Simulation summary

Crystal  Space group  Case  Method  Upper cut-off frequency enclosing 50% of the integrated spectral thermal conductivity κ(ω) [cm^-1]  Upper cut-off frequency enclosing 90% of the integrated spectral thermal conductivity κ(ω) [cm^-1]
tetragonal BiGa2S4  P4/nnc  T = 300 K  DFT (r2SCAN)  33  105
triclinic Ni8GeSi7  P-1  T = 300 K  DFT (r2SCAN)  73  135
rhombohedral CdInSbTe  R3m  T = 600 K  r²SCAN+rVV10  27  64
monoclinic MgZnGe2O6  C2/c  T = 600 K  DFT (r2SCAN)  65  272
AuCd-type MoIr  -  T = 600 K  DFT (r2SCAN)  123  175
MgB2O4  C2/c  at 300 K  DFT (r2SCAN)  143  409
trigonal ZnS  P3m1  T = 600 K  DFT (r2SCAN)  60  117
half-Heusler TaRuSb  -  T = 600 K  DFT (r2SCAN)  77  156
SrGa2SnO6  R-3  at 600 K  DFT (r2SCAN)  61  214
Sr6CdHf(BO3)6  R-3  at 600 K  DFT (r2SCAN)  46  158
ZnSc2O4 spinel  -  T = 600 K  DFT (r2SCAN)  68  217
monoclinic MgMnGa4Se8  C2  T = 300 K  r²SCAN+rVV10  36  71